First-principles data

| compound | case | theory | remark | result |
|---|---|---|---|---|
| cleavage of the Y–O bond by aqueous F⁻ in the Y(OH)F(H2O)-OY(OH)2(H2O) cluster model of Y2O3 | 3 additional explicit water molecules, 1 M etchant, pathway in which the metal first binds the incoming group | ωB97M-V/SMD//B3LYP-D4 | this method missed its lab check; includes the metal's uptake of water; the metal may hold too few waters; forms with a further bridge, which can be much lower, were left out | reactant-complex free energy at 25 °C, referenced to the free reactants -61.9 kJ/mol; activation free energy from the separated reactants to the first transition state (Y–F bond formation) at 25 °C -38.8 kJ/mol; free energy of the product complex with respect to the isolated reactants at 25 °C -45.4 kJ/mol |
| Ti-O bond breaking by H3PO4(aq) in TiO2 modeled as a Ti(OH)F2-OTi(OH)3 cluster | 3 additional explicit water molecules, 1 M etchant, pathway in which the metal first binds the incoming group | ωB97M-V/C-PCM//B3LYP-D4 | this method missed its lab check; includes the metal's uptake of water; the metal may hold too few waters; forms with a further bridge, which can be much lower, were left out | reactant-complex free energy at 25 °C, referenced to the free reactants -41.6 kJ/mol; activation free energy from the separated reactants to the first transition state (Ti–O bond formation) at 25 °C -29.1 kJ/mol; Gibbs free energy at 25 °C of intermediate Int1 (after the metal binds a new ligand other than water, before bond cleavage) referenced to the infinitely separated reactants -77.8 kJ/mol; free energy of the second transition state (formation of the Ti–O bond) relative to the isolated reactants at 25 °C -46.0 kJ/mol; Gibbs free energy of the second intermediate (bond intact, new non-water ligand on the metal) relative to the separated reactants at 25 °C -63.7 kJ/mol; free energy at 25 °C of the third activated complex (2 hydrogen transfers) with the separated reactants taken as zero -4.2 kJ/mol |
| Si-H bond oxidation by H2O2 in aqueous solution (Si cluster model SiH(SiH3)2-H) | with 2 extra water molecules treated explicitly, 1 mol L⁻¹ etchant, oxidation via a multistep mechanism | DLPNO-CCSD(T)/CBS//B3LYP-D4 plus ωB97M-V/SMD solvation | this method missed its lab check | reactant-complex free energy at 25 °C, referenced to the free reactants 31.1 kJ/mol; activation free energy from the separated reactants to the first transition state (Si–O bond formation) at 25 °C 128.5 kJ/mol; Gibbs free energy of the intermediate (adduct) relative to the separated reactants at 25 °C 123.7 kJ/mol; free energy of the second transition state (formation of the H-O bond with cleavage of the Si-H and O-O bonds) with respect to the isolated reactants at 25 °C 144.2 kJ/mol; free energy of the product complex with respect to the isolated reactants at 25 °C -398.1 kJ/mol |
| In(OH)2(H2O)–AsH2 + H3O⁺(aq) (In–As acid hydrolysis, InAs cluster model) | no further explicit solvent waters, etchant at 1 M, hydrolysis pathway | r²SCAN-D4/SMD//B3LYP-D4 | this method missed its lab check; includes the metal's uptake of water; the metal may hold too few waters; with so few waters the separated reactants lie too high, so the etchant seems too reactive | reactant-complex free energy at 25 °C, referenced to the free reactants -99.6 kJ/mol; Gibbs energy of the first transition state relative to the separated reactants, 2 H transfers, 25 °C 9.3 kJ/mol; free-energy change at 25 °C from the separated reactants to the intermediate with the bond unbroken and no new group besides water on the metal -46.2 kJ/mol; Gibbs energy at 25 °C of the second transition state, where the indium–arsenic bond breaks, referenced to infinitely separated reactants -5.2 kJ/mol; free energy of the product complex with respect to the isolated reactants at 25 °C -9.9 kJ/mol |
| aqueous oxidation of the Si-Si bond of SiH(OH)-SiH2 in the ring SiH(OH)(SiH2)3 (a cluster model of amorphous silicon) by H2O2 | with 3 extra water molecules treated explicitly, 1 mol L⁻¹ etchant, oxidation via a multistep mechanism | ωB97M-V/C-PCM//B3LYP-D4 | this method missed its lab check | reactant-complex free energy at 25 °C, referenced to the free reactants 25.7 kJ/mol; Gibbs free energy of the intermediate (adduct) relative to the separated reactants at 25 °C 68.2 kJ/mol; G(TS2) − G(separated reactants) at 25 °C (TS2: Si–O formation, Si–Si and O–O cleavage, 4 H transfers) 85.9 kJ/mol; free energy of the product complex with respect to the isolated reactants at 25 °C -541.6 kJ/mol |
| Si-O bond breaking by H3PO4(aq) in SiO2 modeled as a SiF3-OSi(OH)3 cluster | no added explicit waters, c(etchant) = 1 mol dm⁻³, via an associative pathway | PBE0-D3(BJ)/SMD//B3LYP-D4 | this method missed its lab check | reactant-complex free energy at 25 °C, referenced to the free reactants 7.7 kJ/mol; activation free energy from the separated reactants to the first transition state (Si–O bond formation) at 25 °C 18.9 kJ/mol; ΔG(INT1, adduct) at 25 °C relative to separated reactants 10.7 kJ/mol; relative Gibbs energy of the adduct INT2 (25 °C, separated reactants as zero) 47.7 kJ/mol; ΔG(TS3, Si–O cleavage) vs. separated reactants at 25 °C 57.9 kJ/mol; free energy of the product complex with respect to the isolated reactants at 25 °C 31.8 kJ/mol |
| oxidative reaction between the ClO⁻ ion and the Si–H bond of SiH2(GeH3)–H (model cluster for SiGe) in aqueous medium | with 3 extra water molecules treated explicitly, 1 mol L⁻¹ etchant, oxidation via a multistep mechanism | PBE0-D3(BJ)/SMD//B3LYP-D4 | this method missed its lab check | reactant-complex free energy at 25 °C, referenced to the free reactants 30.6 kJ/mol; activation free energy from the separated reactants to the first transition state (Si–O bond formation) at 25 °C 47.4 kJ/mol; Gibbs free energy of the intermediate (adduct) relative to the separated reactants at 25 °C 43.0 kJ/mol; free energy of the second transition state with respect to the isolated reactants, H–O bond making, Si–H bond breaking and O–Cl bond breaking, 25 °C 70.4 kJ/mol; free energy of the product complex with respect to the isolated reactants at 25 °C -364.9 kJ/mol |
| the aqueous oxidation of the Si-Ge bond of SiH2(GeH3)-GeH3 (a cluster model of SiGe) by H2O2 | 2 further explicit waters, etchant at 1 mol/L, multistep oxidation | PBE0-D3(BJ)/SMD//B3LYP-D4 | this method missed its lab check | reactant-complex free energy at 25 °C, referenced to the free reactants 25.3 kJ/mol; Gibbs free energy of the first transition state (Si-O bond formation and 2 H transfers) relative to the separated reactants at 25 °C 111.7 kJ/mol; Gibbs free energy of the intermediate (adduct) relative to the separated reactants at 25 °C 113.0 kJ/mol; ΔG‡ of TS2 measured from the separated reactants at 25 °C (Ge–O formation with Si–Ge and O–O scission and H transfer) 116.3 kJ/mol; free energy of the product complex with respect to the isolated reactants at 25 °C -381.1 kJ/mol |